Within DFT-PBEsol, Al1 Hf1 N3 Ti3 (space group P$\bar{6}$m2) (-2% uniaxial strain along [11-20]) is found to have an electronic density of states near the Fermi level (within about 0.4 eV) of 0.271 states/eV per atom, an energy difference ΔE with respect to the unstrained lattice of 5.354 meV per atom and a uniaxial stress σ (positive in tension) of -7.305 GPa.